{"formula": "loss of one H atom from adsorbed Ti(NH2)F4 to the N/Ti-terminated TiN(100) surface, leaving Ti(NH)F4* and H*", "xc": "harmonic transition-state theory on r2SCAN+rVV10//rev-vdW-DF2", "remark": "the same calculation in rev-vdW-DF2 missed its lab check on barriers", "log10 k_f(200 °C) in s⁻¹": 0.2, "log10 k_f(300 °C) in s⁻¹": 2.4, "log10 k_f(400 °C) in s⁻¹": 3.9, "base-10 logarithm of the per-site reverse rate constant in s⁻¹ at 300 °C and unit coverages": 6.7}